First-principles data

At the transition-state theory on optB88-vdW//r²SCAN+rVV10 (no better than guessing on published processes) level, the initial uptake of bis(tert-butylimido)bis(dimethylamido)molybdenum after the inhibitor butylphosphonic acid (100 Pa; a layer with a one-molecule gap in each cell wherever it stays) on bare Mo(110) versus amorphous SiO2 with 4.1 OH per nm² (precursor at 10 Pa) (remark: r2SCAN+rVV10 missed its lab check on sticking probabilities; first steps on ideal surfaces, not a film's selectivity; one patch of a glass that a learned potential made; the slab has a lower form; this approach missed its lab check on selectivity; uptake on Mo(110) may be too low; uptake on SiO2 is rough) shows a log10 of the uptake rate on Mo(110) over that on SiO2 (150 °C) of -53.7 and a log10 of the uptake rate on Mo(110) over that on SiO2 (250 °C) of -43.4.